First-principles data

According to N12, Zn substituting for Ga in GaAl2Sb3 (P2) (1 in 4) (remark: doubtful: it includes the strain energy of another functional's geometry) has a substitution energy of 0.6 eV.
According to DFT (PBEsol), indium incorporated on the tin sublattice in KSn₂I₅ (Fmmm) (1/8 substitution) has a substitution energy of 0.6 eV.
At the optB88-vdW level, tungsten incorporated on the aluminum sublattice in Ti₂AlC MAX phase (P6₃/mmc) (1/8 substitution) (remark: doubtful: it includes the strain energy of another functional's geometry) shows a substitution energy of 2.4 eV.
According to WC, zinc incorporated on the copper sublattice (next to 8 Cu) in Pd₃Cu₄ (R3̄) (1/16 substitution) (remark: doubtful: it includes the strain energy of another functional's geometry) has a substitution energy of -0.8 eV.